DFT results

compound; case; functional; remark; ground-state IAO charge of N [e]
Si3N4/GaN structure with polar interfaces; "N atom (bonded to 3 Si at 1.66 to 1.73 Å; 2.3 Å from the defect's centre; 3.9 Å into the amorphous Si3N4 from the interface at the N face (000-1) of GaN) at an N vacancy (charge -1; 4.0 Å into the amorphous Si3N4 from the interface at the N face (000-1) of GaN) in a stack"; HSE; "one small model of the interface; a bond of the stack has broken"; -1.14